First-principles data

According to r2SCAN+rVV10, a Ga dangling bond (backed by three N) near the interface of SiO2 on the polar faces of Al0.25Ga0.75N (0.6 Å into the Al0.25Ga0.75N from interface 1, the metal face, (0001), of Al0.25Ga0.75N against SiO2, total charge 0, reaction: among the atoms of Ga• + NH3, a step that breaks N-H and forms Ga-H) (remark: one path at one site in one model; not checked against measurements) has an energy of the initial state relative to the neutral dangling bond alone and NH3 in the gas of -1.48 eV and an energy of the final state relative to the neutral dangling bond alone and NH3 in the gas of -0.21 eV.
According to r2SCAN+rVV10, a Si₂Ge≡Ge• centre near the SiO2/relaxed Si0.25Ge0.75(001) interface (1.4 Å into the Si0.25Ge0.75 from interface 1, total charge 0, reaction: Ge• + NH3 → Ge-NH2 + H) (remark: one path at one site in one model; the released atom ends up bonded, not free; an end point may not be fully relaxed; the path dips below its start; not checked against measurements) has an energy of the initial state relative to the neutral dangling bond alone and NH3 in the gas of -0.11 eV.
At the hybrid DFT (HSE06) level, three-coordinated Ge defect (2 × Ge, 1 × O neighbors) near the interface of Ge(001) with GeO2 (0.9 Å into the Ge from interface 1, total charge 0, reaction: Ge• + NH3 → Ge-NH2 + H) (remark: one path at one site in one model; the dangling bond's spin starts on another atom; the bonds that change differ from those named; the released atom ends up bonded, not free; not checked against measurements) shows an energy of the initial state relative to the neutral dangling bond alone and NH3 in the gas of -0.57 eV, an energy of the transition state relative to the neutral dangling bond alone and NH3 in the gas of 1.22 eV and an energy of the final state relative to the neutral dangling bond alone and NH3 in the gas of 0.96 eV.